Relaxed structures from a DFT study of N on O's site near the interface of amorphous HfO2 on amorphous In3GaZn2O8

They can include metastable forms and reference structures, such as a clean host or a free molecule. Learned potentials proposed many of the starting structures, and made any amorphous part.

A periodic cell (Ga20Hf80In60NO319Zn40, charge +1), relaxed in HSE06:
520
Lattice="11 11 0 -11 11 0 0 0 26.6804" pbc="T T T"
O 4.321 5.767 0.338
In 1.732 9.236 0.251
O 4.334 16.805 0.325
In 1.709 20.259 0.271
O 5.055 11.008 0.518
O -5.975 11.049 0.554
Ga 0.829 4.084 0.727
O -7.531 8.303 0.723
O 3.481 8.274 0.731
Ga 0.835 15.073 0.747
In -1.378 1.831 0.936
O -0.481 5.402 0.911
In -1.349 12.821 0.942
O -0.488 16.393 0.918
O 0.427 7.77 1.1
Zn 5.052 12.861 1.09
O 0.407 18.784 1.113
Zn -5.999 12.899 1.152
O -3.988 5.343 1.415
Zn -4.093 7.444 1.436
Zn 6.906 7.389 1.418
O -3.975 16.31 1.439
O -3.564 9.653 1.463
O 7.42 9.662 1.469
O -2.125 7.353 1.587
O -2.142 18.357 1.573
In -1.382 9.398 1.781
In -1.394 20.4 1.791
O 0.564 2.622 1.875
O 0.707 10.196 1.892
In 1.905 11.927 1.929
O 0.611 13.579 1.904
O 0.684 21.204 1.91
O 1.932 5.013 2.03
In -6.184 9.533 1.966
In 4.87 9.507 1.958
In -9.162 11.954 1.991
O 1.941 16.059 1.96
In 3.662 6.516 2.118
In 3.661 17.534 2.109
Zn -3.8 11.432 2.21
In -2.129 5.281 2.316
Zn 7.209 11.419 2.271
In -2.1 16.274 2.349
Ga 0.734 6.448 2.374
O 3.558 13.139 2.423
Zn 5.906 15.119 2.354
Ga 0.729 17.454 2.391
O -1.759 11.404 2.463
O 9.221 11.418 2.467
O -7.475 13.127 2.529
O -4.557 13.301 2.483
O 6.421 13.278 2.515
Zn -5.075 15.143 2.454
O -1.88 3.224 2.751
O -5.629 7.646 2.765
O 5.381 7.609 2.77
O -1.812 14.211 2.751
O -7.92 10.404 2.95
O 3.125 10.395 2.916
Zn 3.032 14.816 3.247
Zn 3.003 3.811 3.327
O 2.107 7.332 3.276
O 2.113 18.346 3.261
O 4.618 16.032 3.417
O 4.58 5.022 3.475
O -5.247 10.739 3.525
O 5.78 10.703 3.547
O -0.453 5.861 3.649
In 1.544 9.24 3.682
O -0.514 16.992 3.655
In 1.521 20.228 3.722
Zn 4.219 11.841 3.834
In -0.052 3.496 3.909
O -0.729 9.062 3.871
Zn -6.843 11.791 3.915
Zn -3.223 13.424 3.918
O -0.753 20.124 3.897
Zn 7.724 13.434 3.974
In 0.016 14.317 3.982
O 0.619 1.358 4.136
O -3.11 16.641 4.238
O -3.036 5.616 4.254
O 0.673 12.244 4.29
In -1.051 11.091 4.495
In 9.941 11.156 4.498
In -5.232 6.57 4.65
In 5.772 6.584 4.674
In -1.746 7.358 4.66
O 1.855 14.957 4.736
In -1.775 18.407 4.66
O -3.699 8.079 4.812
O 1.866 3.764 4.929
O 7.266 8.103 4.887
O -2.982 11.665 4.89
O 8.013 11.69 4.964
In -4.364 9.911 5.245
In 6.642 9.956 5.324
O 3.472 12.299 5.497
O -7.619 12.13 5.634
O -3.914 14.102 5.622
O -1.193 14.642 5.619
O -1.104 3.674 5.67
O 3.816 6.9 5.678
O 1.846 9.306 5.737
O 7.126 14.098 5.717
O 3.839 17.844 5.662
O -9.149 9.196 5.757
Ga -2.89 15.646 5.823
Ga -2.858 4.65 5.871
In 1.444 1.617 6.013
O -6.241 9.6 6.229
In 1.535 12.064 6.237
In 2.605 16.218 6.196
In 2.631 5.258 6.252
O -4.641 5.524 6.338
O 4.748 9.699 6.328
O -4.69 16.489 6.358
O -1.074 7.875 6.542
Ga -7.655 8.387 6.537
Ga 3.348 8.476 6.517
O -0.371 11.005 6.516
O 10.76 11.149 6.461
O -1.12 18.937 6.545
Zn -5.47 14.576 6.845
Ga -6.674 11.269 6.948
Ga 4.273 11.404 6.905
In -3.334 12.426 6.864
Zn 5.541 14.604 6.874
Zn 0.292 20.222 6.898
Zn 0.312 9.151 6.968
In 7.657 12.424 7
O -3.565 10.359 7.128
O 7.456 10.357 7.21
O -5.388 12.565 7.295
O 5.584 12.573 7.379
O -2.187 16.279 7.436
O 1.003 16.43 7.439
O 3.853 4.221 7.497
O -2.152 5.294 7.474
O 1.053 5.494 7.51
O 3.85 15.243 7.481
In -0.426 14.917 7.635
In -0.384 3.976 7.716
Ga -1.843 7.037 7.948
O 2.754 11.271 7.905
O 0.849 13.197 7.907
Ga -1.844 18.015 7.917
O 1.038 2.162 7.969
O -1.83 2.322 8.056
O -1.931 13.284 8.068
Zn -4.63 6.078 8.151
O 2.829 8.096 8.248
Zn -4.618 17.002 8.178
O 2.755 18.976 8.238
In -0.614 0.616 8.543
N -7.403 10.948 8.62
In -0.659 11.565 8.568
O -3.451 7.585 8.716
O -3.456 18.513 8.731
O 0.513 9.749 8.846
O -4.667 14.977 8.827
O 6.352 15.1 8.785
O 0.411 20.757 8.814
Zn 1.447 17.621 8.924
Zn 1.473 6.738 9.004
In -3.885 9.775 9.03
In 7.027 9.611 9.071
O -0.595 7.021 9.311
Zn -8.598 12.624 9.306
Zn -5.437 12.609 9.349
Zn 2.15 12.917 9.344
O -0.596 17.993 9.276
O -6.16 10.726 9.443
Zn 5.444 12.334 9.4
In 4.261 4.486 9.549
In 2.637 9.783 9.518
In 4.314 15.468 9.523
O 5.051 10.402 9.563
In -2.961 3.41 9.743
In -8.621 9.576 9.663
O -1.898 10.02 9.732
O 9.005 10.038 9.742
O -3.67 12.06 9.688
O 7.32 12.33 9.666
In -2.925 14.351 9.727
O -0.935 4.247 9.803
O -5.717 6.408 9.813
O 5.279 6.377 9.824
O -0.936 15.213 9.774
O 3.998 13.46 9.873
O -6.967 13.505 9.965
O 2.651 16.656 10.242
O 2.648 5.679 10.268
Ga -0.47 8.806 10.268
Ga -0.594 19.786 10.259
O -0.586 1.189 10.514
O -0.546 12.191 10.519
O 1.304 8.038 10.731
O 2.332 11.443 10.732
O 1.225 19.046 10.731
Ga -1.205 5.923 10.804
Ga -1.194 16.883 10.765
In -3.983 7.123 10.924
O -4.544 9.154 10.917
O -8.735 11.382 10.883
In 7.008 7.019 10.989
O -2.995 5.3 11.141
O 6.627 9.031 11.143
O -2.978 16.235 11.144
In 3.798 7.169 11.155
In 8.498 11.61 11.218
O 1.667 13.956 11.182
In 3.819 18.127 11.153
O 1.666 2.973 11.267
O -1.883 7.696 11.342
In -2.421 11.551 11.27
O -1.856 18.636 11.324
O -7.425 9.101 11.454
O 3.582 9.14 11.503
Ga 5.173 10.127 11.529
In -0.367 3.021 11.569
Ga -5.933 10.191 11.566
In -0.373 14.019 11.582
O -2.496 13.676 11.721
O -2.469 2.732 11.751
Zn -10.31 11.383 11.904
Zn 0.794 11.388 11.871
In 3.576 12.925 11.909
In -7.49 12.951 11.973
O 4.03 4.098 12.143
In 2.023 4.802 12.142
O -0.195 9.702 12.106
O 4.066 15.091 12.087
In 2.043 15.777 12.105
O -0.257 20.681 12.109
O -0.136 5.256 12.189
O -5.614 11.911 12.229
O 5.431 11.888 12.195
O -0.124 16.214 12.154
O 5.425 6.747 12.547
O -5.537 6.768 12.529
In 1.328 8.33 12.801
In 1.267 19.307 12.807
Zn -2.938 4.229 12.893
Zn -2.96 15.175 12.89
O -3.009 10.637 12.985
O 8.012 10.715 12.984
In -1.853 8.799 13.127
O 2.614 17.612 13.128
In -1.925 19.809 13.077
O -0.192 1.536 13.191
O 2.619 6.619 13.176
O -0.188 12.521 13.159
Ga 4.98 5.105 13.293
Ga 5.011 16.107 13.256
O 2.61 12.007 13.539
O -5.834 9.85 13.623
O -8.361 12.043 13.646
O 5.195 9.871 13.656
O -4.603 15.093 13.804
O 6.409 15.093 13.791
O -0.293 7.507 13.879
O 1.241 14.93 13.936
O -0.341 18.462 13.853
O 1.222 3.964 13.999
Zn -5.129 8.06 13.995
Zn 5.861 8.066 13.978
O -3.27 7.774 14.129
O 7.717 7.753 14.109
Hf -4.656 11.411 14.204
Hf 6.364 11.425 14.202
Zn 3.378 10.385 14.34
O -1.816 4.614 14.43
Hf -0.04 5.591 14.398
Zn -7.65 10.377 14.363
O -1.807 15.563 14.401
Hf -0.046 16.558 14.364
O 2.223 19.767 14.637
Hf 1.187 2.059 14.707
O 2.24 8.783 14.663
Zn 9.801 11.741 14.738
Zn -1.195 11.761 14.74
Hf 1.205 13.038 14.684
O 4.33 5.319 15.027
O 4.331 16.32 14.981
O -5.781 12.93 15.102
O 5.205 12.934 15.082
Hf 3.126 18.004 15.339
Hf 3.14 7.012 15.361
O -10.499 10.957 15.41
O 0.505 10.967 15.389
O 8.079 11.432 15.382
O -2.929 11.475 15.359
Zn -2.72 6.719 15.584
Zn -2.712 17.736 15.582
O -0.564 2.446 15.694
O -6.119 7.991 15.671
O 4.896 7.999 15.671
O -0.534 13.46 15.673
O 1.481 5.948 15.835
Hf -5.171 14.902 15.78
Hf 5.824 14.901 15.763
O 1.477 16.911 15.797
O -5.14 10.754 16.161
O 5.867 10.78 16.182
O 2.471 13.398 16.225
O -1.002 16.945 16.24
O -1 5.962 16.273
O -7.878 10.71 16.317
O 3.122 10.74 16.29
O -8.536 13.387 16.255
Hf -1.755 3.873 16.448
O -4.047 5.448 16.393
O -3.513 13.811 16.391
O 7.483 13.802 16.375
Hf -1.748 14.872 16.443
O -4.033 16.451 16.389
Hf -9.634 9.741 16.7
Hf 1.378 9.75 16.679
Hf -6.664 12.223 16.849
Hf 4.353 12.226 16.847
O -3.367 7.941 17.074
O 7.642 7.945 17.073
Hf -5.194 8.938 17.208
Hf 5.815 8.948 17.206
O 2.467 18.824 17.243
O 2.503 7.856 17.279
Hf -3.217 11.925 17.307
Hf 7.785 11.919 17.314
O -6.322 14.396 17.347
O 4.68 14.398 17.338
O -0.2 8.307 17.383
O -0.21 19.289 17.388
O 0.136 4.126 17.61
O 0.138 15.13 17.6
Hf 0.647 17.416 17.632
Hf 0.643 6.433 17.661
O -1.532 10.698 17.656
O 9.473 10.693 17.673
Hf 2.01 3.326 17.931
Hf 2.014 14.325 17.911
O -2.374 4.659 18.228
O -1.756 13.09 18.239
O -2.363 15.669 18.223
O -1.763 2.086 18.254
Hf -1.961 8.821 18.341
O -5.055 12.272 18.316
O 5.948 12.279 18.326
Hf -3.923 6.029 18.359
O -5.695 7.394 18.434
O 5.31 7.399 18.427
Hf -3.92 17.033 18.356
Hf -1.958 19.817 18.352
O -6.499 9.898 18.537
O 4.499 9.906 18.528
O -3.779 10.035 18.516
O 7.223 10.035 18.523
O -9.714 10.678 18.491
O 1.289 10.688 18.472
O 2.183 5.199 18.715
O -7.633 12.9 18.688
O 3.365 12.903 18.678
O 2.184 16.193 18.704
O 0.895 2.139 19.134
O 0.895 13.146 19.121
Hf -0.52 0.576 19.24
Hf -0.516 11.579 19.225
O -5.018 15.819 19.338
O 5.979 15.817 19.342
Hf -0.953 3.686 19.441
Hf -7.361 8.157 19.425
Hf 3.616 8.156 19.381
Hf -5.753 14.002 19.448
Hf -0.946 14.692 19.436
O -0.317 5.889 19.513
O -2.65 7.2 19.5
Hf 5.243 14.004 19.451
O -0.306 16.898 19.506
O -2.654 18.199 19.507
O 1.499 7.731 19.743
O 1.528 18.742 19.764
O -0.983 9.508 19.993
Hf -5.103 10.707 20.032
Hf 5.899 10.707 20.036
O -0.981 20.5 20.005
Hf -8.502 11.688 20.096
Hf 2.501 11.686 20.086
O -4.173 13.444 20.517
O 6.823 13.445 20.518
Hf 1.529 5.794 20.64
Hf 1.536 16.797 20.634
O -1.168 1.954 20.71
O -2.283 4.511 20.742
O 3.625 6.582 20.661
O 2.718 9.721 20.734
O -6.481 12.04 20.731
O 4.515 12.043 20.727
O -1.166 12.955 20.701
O -2.279 15.509 20.738
O 3.637 17.557 20.663
O -8.278 9.734 20.761
O -5.932 9.036 20.917
O 5.076 9.038 20.907
O 0.492 4.003 21.032
O -10.362 11.2 21.01
O 0.642 11.2 20.996
O 0.492 15.006 21.029
Hf -1.697 6.354 21.141
O -6.7 14.693 21.147
Hf -1.694 17.352 21.143
Hf 0.71 9.088 21.186
O 4.307 14.694 21.163
Hf 0.712 20.089 21.198
O -3.677 10.644 21.384
O 7.325 10.642 21.388
O -8.694 12.934 21.723
O 2.305 12.934 21.715
O 0.11 6.992 21.883
O 0.112 17.993 21.883
Hf -3.509 14.493 22.002
Hf 7.479 14.499 21.998
Hf 0.324 2.157 22.078
O -2.956 7.619 22.099
Hf 0.325 13.16 22.072
O -2.953 18.609 22.11
Hf 4.397 5.495 22.219
Hf 4.39 16.496 22.245
O -4.591 5.221 22.395
O -4.588 16.21 22.397
O 2.264 5.64 22.535
O 2.256 16.643 22.537
Hf 3.91 9.134 22.591
Hf -7.1 9.161 22.613
Hf -2.782 9.531 22.66
Hf 8.212 9.525 22.669
Hf -6.843 13.155 22.657
Hf 4.155 13.151 22.655
O 1.968 8.566 22.814
O -0.768 9.414 22.792
O 1.965 19.574 22.832
O -0.773 20.408 22.802
O -2.144 5.377 23.082
O 4.206 11.029 23.117
O -6.788 11.054 23.137
O -2.144 16.362 23.083
O -2.109 2.625 23.274
O -6.209 7.392 23.281
O 4.807 7.369 23.277
O -4.803 13.363 23.268
O 6.192 13.365 23.264
O -2.11 13.62 23.288
O 4.045 4.056 23.631
O 4.036 15.049 23.648
O 0.603 0.684 23.728
O 0.605 11.685 23.714
O 0.428 3.255 23.812
Hf -3.734 6.596 23.8
Hf 1.357 6.872 23.817
O 0.422 14.255 23.814
Hf -3.737 17.585 23.808
Hf 1.349 17.875 23.822
O 7.282 8.647 24.27
O -3.706 8.653 24.262
O -2.379 10.914 24.255
O 8.618 10.915 24.251
Hf -1.28 4.212 24.537
O -7.787 12.844 24.573
O 3.214 12.819 24.561
Hf -1.285 15.219 24.555
Hf -0.475 10.258 24.68
Hf -3.463 12.704 24.68
Hf 7.539 12.703 24.667
Hf -0.485 21.254 24.69
O -0.065 5.919 24.898
O -7.26 9.227 24.86
O 3.745 9.195 24.852
O 6.137 11.198 24.934
O -0.064 16.918 24.908
O -5.247 5.818 24.997
O 5.757 5.797 25.019
O 2.811 6.311 25.047
O -4.862 11.196 24.96
O 2.812 17.317 25.042
O 0.596 8.513 25.233
O 0.589 19.516 25.245
Hf 1.17 1.905 25.265
Hf -6.873 11.14 25.287
Hf 4.13 11.11 25.256
Hf 1.177 12.912 25.25
O -2.965 3.511 25.479
O -2.585 6.26 25.491
O -2.961 14.503 25.498
O -2.581 17.246 25.487
Hf 3.855 4.337 25.597
Hf -6.512 7.414 25.591
Hf 4.491 7.389 25.597
Hf 3.851 15.362 25.612
Hf -3.689 9.888 26.062
Hf 7.293 9.895 26.073
O -0.159 0.579 26.195
O -0.416 3.132 26.189
O -1.685 9.15 26.215
O -0.141 11.579 26.185
O -0.399 14.129 26.205
O -1.702 20.156 26.219
O 2.158 3.535 26.269
Zn -4.223 4.718 26.287
Hf -0.961 7.119 26.344
O 2.167 14.52 26.27
Zn -4.243 15.675 26.32
O -5.752 14.185 26.431
Hf -0.968 18.118 26.361
O -4.953 8.318 26.545
O -8.631 11.32 26.527
O 2.387 11.288 26.505
O 5.263 14.232 26.456
O 6.046 8.3 26.559
O -3.043 11.955 26.642
O 7.939 11.969 26.629
